Computed values

KRb₂Cu₃P₂ (R3̄m, #166) by GGA-PBEsol -> mean atomic volume 24.3 A^3/atom
MgLu3N (Pm-3m) by GGA-PBEsol -> mean atomic volume 20.6 A^3/atom
Ti2NiB2 (P4/mbm) by GGA-PBEsol -> mean atomic volume 10.2 A^3/atom
Hg₂PbGeP₄ (I4̄, #82) by r²SCAN -> mean atomic volume 24.7 A^3/atom
KMgAgTe2 (I-4m2) by r²SCAN -> mean atomic volume 31.1 A^3/atom
CoRh₂Ni₃Zn₆ (Immm, #71) by GGA-PBEsol -> mean atomic volume 12.0 A^3/atom
SrLaPt₂Ga₂ (P3̄m1, #164) by MACE-MPA-0 (machine-learned potential) -> mean atomic volume 23.9 A^3/atom
BeCN2 (I-4m2), +2% uniaxial strain along [001] by r²SCAN -> mean atomic volume 9.5 A^3/atom
Ba2PdPtTe2 (Pc) by SevenNet-l3i5 (machine-learned potential) -> mean atomic volume 30.2 A^3/atom
ordered In₀.₇₅Ga₀.₂₅Se₀.₅S₀.₅ (R3m, #160), pressure: 1.5 GPa by HSE06+D3(BJ) -> mean atomic volume 24.5 A^3/atom
LiScSTe (P3m1, #156) by MS2 -> mean atomic volume 23.8 A^3/atom
TiGeO₄ (I4̄m2, #119), -2.4% (110) biaxial strain by SG4 -> mean atomic volume 10.8 A^3/atom
In₆NP₄As (P3m1, #156), pressure: 1 GPa by optPBE-vdW -> mean atomic volume 25.1 A^3/atom
NaInSnF₆ (P312, #149), +0.5% (0001) biaxial strain by HSE -> mean atomic volume 19.1 A^3/atom
F (Cmce, #64) by PBEsol+D3(BJ) (remark: doubtful: it relaxed to a cell whose proportions differ from the given one's by over 8%) -> mean atomic volume 13.6 A^3/atom
YVS4 (I41/a) by GGA-PBEsol -> mean atomic volume 20.9 A^3/atom
ZrGaAl2 (I4/mmm), at 10 GPa by rVV10 -> mean atomic volume 16.4 A^3/atom
GaGeSi6 (R3) by PET-OMat-S (machine-learned potential) -> mean atomic volume 19.1 A^3/atom
Cd3BeS2Se2 (R3m) by DFT-LDA -> mean atomic volume 22.9 A^3/atom
Ga4SiGe3P4 (Cm) by PET-MAD-S 1.6 (machine-learned potential) -> mean atomic volume 20.9 A^3/atom
ordered In₀.₅Ga₀.₅AlO₃ (R3̄, #148), +1% [0001] uniaxial strain by r²SCAN -> mean atomic volume 10.6 A^3/atom
Ti2GaN (R-3m), at 20 GPa by TM -> mean atomic volume 11.7 A^3/atom
AgIr2Cu (P4/mmm) by rev-vdW-DF2 -> mean atomic volume 14.5 A^3/atom
Ca₂Ru (Fm3̄m, #225) by mBEEF -> mean atomic volume 28.0 A^3/atom
LaPt₂Si (R3̄m, #166) by r2SCAN+SOC -> mean atomic volume 20.3 A^3/atom
Zr₃IrCoNiAl₃ (P6̄, #174) by PET-OMat-S (machine-learned potential) -> mean atomic volume 16.4 A^3/atom
MnZn₂CoSe₄ (P4̄2m, #111), -0.75% [001] uniaxial strain by MACE-MPA-0 (machine-learned potential) (remark: doubtful: it relaxed to a cell whose proportions differ from the given one's by over 8%) -> mean atomic volume 23.1 A^3/atom
ZrTi₂CuCd₂ (I4/mmm, #139) by HISS (remark: doubtful: it relaxed to a cell whose proportions differ from the given one's by over 8%) -> mean atomic volume 18.9 A^3/atom
Ca2Pd3Si (R-3m), -1% biaxial strain in the (11-20) plane by PET-OMat-S (machine-learned potential) -> mean atomic volume 18.3 A^3/atom
CdCu₂Zn₄ (I4/mmm, #139) by PET-OMAD-S (machine-learned potential) -> mean atomic volume 14.2 A^3/atom
GaAl₆P₄As₃ (R3m, #160), -2% (112̄0) biaxial strain by PET-OMat-S (machine-learned potential) -> mean atomic volume 21.4 A^3/atom
BaSnS₃ (R3̄c, #167) by SevenNet-0 (machine-learned potential) -> mean atomic volume 26.1 A^3/atom